DFT results

Formula, Case, Theory, Remark, Result
C interstitial at the (011) twin boundary in MnP-type NiSi, "most stable site, one solute atom per 0.66 nm²", DFT (r2SCAN), -, smallest C-Si spacing around the C solute 1.83 Å; smallest C-Ni spacing around the C solute 1.93 Å; C solute charge from Bader analysis -2.15 e; V_Voronoi of the C solute 8.2 Å³
polar orthorhombic (Pca21) ZrO2 with Ti on 12.5% of the cation sites, "stress-free, one quasi-random Zr28Ti4O64 cell, single domain, axis 1 the long one and 3 along the polarization as counted from fluorite", DFT (LDA), not checked against measurements, "d33,f of a substrate-clamped film along the c axis -6.00 pm/V"
the reaction Si3H8* → SiH3SiHSiH3* + H* on Si-terminated tetragonal MoSi2(112), -, harmonic transition-state theory on rev-vdW-DF2, this method missed its lab check on barriers, log10 k_fwd (s⁻¹) at 200 °C 8.6; log10 k_fwd (s⁻¹) at 300 °C 9.2; log10 k_fwd (s⁻¹) at 400 °C 9.6; base-10 logarithm of the per-site reverse rate constant in s⁻¹ at 300 °C and unit coverages -1.0; base-10 logarithm of the reactive sticking coefficient at 300 °C -2.8
amorphous In-Zn oxide (In:Zn = 1:1), "Zn atom (bonded to 4 O at 1.90 to 2.13 Å), defect-free, quenched sample 3", HSE06 on r2SCAN geometries, such values missed their lab check; a learned potential made the glass, ⁶⁷Zn quadrupolar coupling constant C_Q 24.5 MHz
gas-phase reaction Mo(OEt)4 → MoH(OEt)3 + MeCHO, -, ωB97M(2)//PBE0-D3(BJ), not checked against measurements, reaction enthalpy at 298 K 124.5 kJ mol⁻¹
Hf-doped rutile TiO2 (1 Hf replacing Ti in 8 formula units), "(001) film at 0% biaxial strain, space group C2/m", DD-PBE0 on r2SCAN+rVV10 geometries, not checked against measurements, computed band gap 3.23 eV
H3O⁺-assisted hydrolytic Si–C bond rupture in aqueous medium (Si(CH2SiH3)F2-CH2SiH3 cluster for SiC or SiCO), "3 further explicit waters, etchant at 1 mol/L, direct path with no adduct", LC-ωPBE-D3(BJ)/SMD//B3LYP-D4, "this method missed its lab check; the change with temperature is unreliable; probably too high, as the hydronium must stay beside the bond", log10 of the pseudo-first-order Eyring rate constant per bond in s⁻¹ at 80 °C and 1 mol/L etchant -18.1; log10 of the pseudo-first-order Eyring rate constant per bond in s⁻¹ at 160 °C and 1 mol/L etchant -13.8
the gas-phase ion-pair formation e⁻ + TaCl5(py) → TaCl5⁻ + pyridine⁺ + e⁻, py: pyridine, PBE0-D3(BJ)//ωB97X-D3(BJ), not checked against measurements, 0 K thermochemical limit for the reaction 7.70 eV
am-Ga2O3, "O atom (bonded to 3 Ga at 1.84 to 2.06 Å), defect-free, quenched sample 2", HSE06 on r2SCAN geometries, such values missed their lab check; a learned potential made the glass, oxygen-17 quadrupolar coupling C_Q 6.44 MHz
"sodium- and aluminum-codoped wurtzite ZnO, with 4.17% and 4.17% of cation sites occupied, respectively", "stress-free, one quasi-random Zn44Na2Al2O48 cell", r2SCAN+rVV10, -, "mean Z*⊥(Zn), perpendicular to c 2.07 e; mean c-axis Born effective charge of Zn 2.12 e; mean Z*⊥(Na), perpendicular to c 1.01 e; mean c-axis Born effective charge of Na 1.05 e; mean Z*⊥(Al), perpendicular to c 2.65 e; mean c-axis Born effective charge of Al 2.68 e"
one Ar atom on free-standing graphene with a six-atom hole (one ring) whose 6 rim atoms each carry one H, -, rev-vdW-DF2 on r2SCAN+rVV10 geometries, "r2SCAN+rVV10 missed its lab check on the few such cases measured; partly strain, at r2SCAN+rVV10's lattice constant", permeation TS energy (gas-phase reference) 2.09 eV; energy difference between the permeation transition state and the physisorbed state 2.21 eV
SiH2Br2* dissociation into SiHBr2* and H* on the Si-terminated C49-TiSi2(021) surface (a < c < b), -, optB88-vdW//rev-vdW-DF2, not checked against measurements, reaction energy for separately adsorbed reactants and products -0.93 eV
cyclo[CH2CHCHCH2CHCHCHCH]* + * → cyclo[CH2CHCHCHCHCHCHCH]* + H* over Cu(111), -, RPBE//rev-vdW-DF2, "the reactant is unbound in this method, so this means little", "intrinsic activation energy of the surface step, from the adsorbed reactant 0.65 eV"
gaseous GeHFCl2, name: dichlorofluorogermane, B2GP-PLYP-D3(BJ)//ωB97X-D3(BJ), not checked against measurements, adiabatic ionisation energy 11.41 eV; adiabatic electron affinity (AEA) 1.22 eV; negative-ion vertical detachment energy 3.20 eV
gas-phase reaction CH3CH(CH3)CHC(CH3)CH3 → Hdmpd + H2, "Hdmpd: 2,4-dimethyl-1,3-pentadiene", r2SCAN+rVV10//PBE0-D3(BJ), not checked against measurements, reaction enthalpy at 298 K 114.5 kJ mol⁻¹
"fluorinated m-HfO2(-111), F areal density 18.3 × 10¹⁴ cm⁻²", "reaction Hf* + 4 F* + PMe3(g) → Hf vacancy + HfF4(PMe3)(g) at a top Hf atom (originally bonded to already come out onto the surface, 6.3 Å from its site, and has 6 F), in a rebuilt form of the surface, 1.31 nm² cell", rev-vdW-DF2//r2SCAN+rVV10, "not checked against measurements; the surface has many rebuilt forms, and lower ones may exist; the surface is metastable, as it has a lower form", overall reaction energy per removed atom 1.40 eV